Simulation summary

With PBEsol, we obtain for the [010]-oriented step edge on the (100) face of N1 Ti1 (Fm-3m) (4-fold coordinated Ti atom (neighbors within 2.53 Å) on the stepped (301) surface with 6.3 Å wide terraces and unreconstructed single-layer steps) a displacement Δz from the ideal bulk site along the outward normal of the vicinal surface of -0.14 angstrom, a mean bond strain with respect to the bulk crystal of -3.7 % and an occupied d-band center relative to the Fermi level of -3.30 eV.

Calculations on the step along [010] on the Al-ended (100) surface of NiAl (Pm-3m) (unreconstructed, one layer high, from the vicinal (501) surface with terraces 14.3 Å wide, second lowest-energy edge termination in PBEsol at midway chemical potentials, whose least coordinated atom is Al with 6 neighbours, with 0.5 more Al atoms per period than the crystal and its terraces would have, mean over the Al atoms with 9 neighbours within 2.98 Å) with PBEsol yield a displacement Δz from the ideal bulk site along the outward normal of the vicinal surface of 0.01 angstrom and a mean bond strain with respect to the bulk crystal of 0.5 %.

Calculations on the (110) surface plane of Al1 Ru1 (Pm-3m) (16.9 Å thick slab, relaxed (1×1) surface cell, cleaved between planes 2.11 Å apart, both surfaces terminated by Ru and Al, Al atom 2.10 Å below the topmost atom) with r²SCAN (remark: r2SCAN probably overstates the clean faces' magnetism) yield a vertical shift from the bulk lattice site (positive towards the vacuum) of -0.01 angstrom, a displacement parallel to the surface from the ideal bulk site of 0.00 angstrom, a net Bader charge of 2.07 e, a d_min(Al-Ru) of 2.579 angstrom and a magnetic moment on the atom of 0.01 Bohr magnetons.

With PBEsol, we obtain for the [001]-oriented step edge on the (110) face of Mo1 Si2 (C11b structure, unreconstructed, one layer high, from the vicinal (210) surface with terraces 6.8 Å wide, mean over the Si atoms with 6 neighbours within 3.13 Å) a displacement Δz from the ideal bulk site along the outward normal of the vicinal surface of -0.02 angstrom and a mean bond strain with respect to the bulk crystal of -0.4 %.

Calculations on the type-B ledge (close-packed, with a triangular microfacet as its riser) on the (111)-oriented surface of Ni1 Si2 (fluorite structure, unreconstructed, terrace ending in a whole Si-Ni-Si layer, one layer high, from the vicinal (221) surface with terraces 11.0 Å wide, second lowest-energy edge termination in PBEsol at midway chemical potentials, whose least coordinated atom is Ni with 4 neighbours, with 1 fewer Si atom per period than the crystal and its terraces would have, for the Ni atom with 6 neighbours within 2.80 Å) with PBEsol yield a displacement Δz from the ideal bulk site along the outward normal of the vicinal surface of -0.11 angstrom, a mean bond strain with respect to the bulk crystal of -1.9 % and an occupied d-band center relative to the Fermi level of -2.88 eV.

Calculations on the (211) surface plane of Mg1 O1 (Fm-3m) (15.4 Å thick slab, relaxed (1×1) surface cell, cleaved between planes 0.86 Å apart, both surfaces terminated by Mg and O, O atom 1.06 Å below the topmost atom) with r²SCAN yield a vertical shift from the bulk lattice site (positive towards the vacuum) of 0.15 angstrom, a displacement parallel to the surface from the ideal bulk site of 0.10 angstrom, a net Bader charge of -1.65 e and a d_min(O-Mg) of 1.907 angstrom.

Calculations on a kink in the [001]-directed step bounding the (110) terrace of Mo (Im-3m) (stepped and kinked (14 7 -1) surface, not reconstructed, inter-kink distance = 10.9 Å, terrace width = 6.6 Å, at the Mo site coordinated by 9 atoms within 3.25 Å) with PBEsol yield a displacement Δz from the ideal bulk site along the outward normal of the vicinal surface of -0.15 angstrom, a mean bond strain with respect to the bulk crystal of -2.6 % and an occupied d-band center relative to the Fermi level of -2.28 eV.

Calculations on the (101) surface plane of Si2 Ti1 (Fddd) (C54-type with b < a < c, relaxed 1×1 slab of thickness 17.8 Å, cleaved between layers 1.03 Å apart, Si termination on both faces, Si site at a depth of 2.24 Å from the outermost atom) with r²SCAN yield a vertical shift from the bulk lattice site (positive towards the vacuum) of -0.02 angstrom, a displacement parallel to the surface from the ideal bulk site of 0.07 angstrom, a net Bader charge of -0.69 e and a d_min(Si-Si) of 2.468 angstrom.

Calculations on the (111) surface plane of Al2 Pt1 (Fm-3m) (fluorite-type structure, 17.0 Å slab, relaxed in the 1×1 cell, cut between atomic planes 1.70 Å apart, with Al outermost on both sides, for the Al atom 1.43 Å below the outermost atom) with r²SCAN yield a vertical shift from the bulk lattice site (positive towards the vacuum) of 0.01 angstrom, a displacement parallel to the surface from the ideal bulk site of 0.00 angstrom, a net Bader charge of 1.96 e and a d_min(Al-Pt) of 2.54 angstrom.

With PBEsol, we obtain for the [010]-oriented step edge on the (100) face of Al (Fm-3m) (11-fold coordinated Al atom (neighbors within 3.41 Å) on the stepped (401) surface with 8.0 Å wide terraces and unreconstructed single-layer steps) a displacement Δz from the ideal bulk site along the outward normal of the vicinal surface of -0.03 angstrom and a mean bond strain with respect to the bulk crystal of -0.2 %.

Calculations on the type A step (close-packed edge, {100}-type riser) between (111) terraces of Cu (Fm-3m) (average over 9-fold coordinated Cu atoms (neighbors within 3.03 Å) on the stepped (557) surface with 12.4 Å wide terraces and unreconstructed single-layer steps) with PBEsol yield a displacement Δz from the ideal bulk site along the outward normal of the vicinal surface of -0.05 angstrom, a mean bond strain with respect to the bulk crystal of -0.7 % and an occupied d-band center relative to the Fermi level of -2.60 eV.

Calculations on the (110) surface plane of Ca1 F2 (Fm-3m) (fluorite-type structure, 15.4 Å slab, relaxed in the 1×1 cell, cut between atomic planes 1.92 Å apart, with Ca and F outermost on both sides, for the outermost F atom) with r²SCAN yield a vertical shift from the bulk lattice site (positive towards the vacuum) of 0.01 angstrom, a displacement parallel to the surface from the ideal bulk site of 0.07 angstrom, a net Bader charge of -0.85 e and a d_min(F-Ca) of 2.322 angstrom.